With PBE0-D3(BJ)//ωB97X-D3(BJ), we obtain for the gas-phase ion-pair formation e⁻ + TaCl(NMe2) → TaCl⁻ + NMe2⁺ (rearranged) + e⁻ (remark: not checked against measurements; a ground state's spin is unsure) a thermochemical threshold at 0 K of 8.97 eV. Calculations on a 5-atom In cluster on the bare InP(110) surface (lowest-energy structure found, unreacted with the surface) with PBEsol (remark: the same calculation in r2SCAN+rVV10 missed its lab check; the flat form isn't level) yield an energy per atom to break the cluster up completely into isolated adatoms on the surface of 0.35 eV, an energy to remove one atom from the cluster as an isolated adatom of 0.48 eV, a mean adsorption energy per atom relative to free atoms (positive = exothermic) of 2.48 eV and a ΔE of fission into supported clusters of size 3 and 2 of 0.66 eV. Calculations on an O atom (bonded to 4 In and 1 Ga; 2.86 Å from the defect) at an O vacancy holding one H (charge +1; as H on metal; the missing O was bonded to 4 In; nearest metals In at 2.0 Å, In at 2.2 Å, In at 2.3 Å, In at 2.6 Å and In at 3.6 Å) in amorphous InGaO_x (In/Ga = 2/1) with r2SCAN (remark: not checked against measurements; a learned potential made the glass; without the cell's charged background, about 0.2 eV higher per unit of positive charge; with the core hole its sign may differ) yield a ΔE_B(O 1s, initial state) with respect to the pristine-film O average of -0.07 eV and a ΔE_B(O 1s, initial state) with respect to the same site in the defect-free cell of -0.04 eV. With ωB97M-V/SMD//B3LYP-D4, we obtain for Si(CH2Cl)(CH3)2-OSiH3 (a model compound for silanized oxides or low-k films) undergoing Si–O cleavage by HF2⁻ in aqueous medium (with 3 extra explicit water molecules and 1 M etchant, via an associative route) (remark: this method missed its lab check; in ωB97M-V/SMD it lies below a neighboring minimum, so is no barrier from that side) a ΔG(TS2, Si–O cleavage + H transfer) vs. separated reactants at 25 °C of 69.7 kJ/mol. Calculations on Ta(NtBu)(NEt2)3 adsorbed on bare Al(111) (intact molecule, surface coverage 0.69 nm^-2) with r2SCAN+rVV10 (remark: partly dissociated, with a bond stretched by over 18%) yield a shortest adsorbate–surface Ta–Al distance of 3.02 Å, a shortest adsorbate–surface N–Al distance of 1.97 Å, a largest adsorption-induced change in Ta-N bond length of 0.398 Å, a largest adsorption-induced change in C-N bond length of 0.033 Å and a largest adsorption-induced change in C-H bond length of -0.010 Å. Calculations on the gas-phase ion-pair formation e⁻ + SbCl3(PMe3) → SbCl2(PMe3)⁺ + Cl⁻ + e⁻ with CCSD(T)//ωB97X-D3(BJ) (remark: not checked against measurements) yield a thermochemical threshold at 0 K of 5.58 eV. Calculations on a Zn atom (bonded to 4 O; 2.55 Å from the defect) at interstitial H (charge -1; as a hydroxyl; nearest metals Zn at 2.4 Å, Zn at 2.5 Å, Zn at 2.5 Å, Zn at 2.6 Å and Ga at 2.8 Å) in amorphous GaZnO_x (Ga/Zn = 1/5) with LAK on r2SCAN geometries (remark: such values missed their lab check; a learned potential made the glass; metals trap two of the electrons, and in HSE06 such forms are almost never as stable as charge +1; includes a lasting rearrangement of the glass) yield a ⁶⁷Zn C_Q of 30.1 MHz. With B3LYP-D4/C-PCM with no outer waters, we obtain for the TiF(OH)4²⁻ ion in water solution (trigonal bipyramidal, doublet) a highest harmonic vibrational frequency of 3815 cm^-1.